{"formula": "Pd2Au3CuSn6", "sg": "C2/m", "xc": "HSE", "calculated band gap [eV]": 0.0}
{"formula": "Mg2Pd3Sn(11-20) surface", "sg": "P-3m1", "case": "11.3 Å thick layer", "xc": "HSE03", "calculated band gap [eV]": 0.0}